First-principles data

NiCo2HfO6 [R3], +2.4% biaxial strain in the (0001) plane by AM05 → largest spin moment on one atom 1.392 μB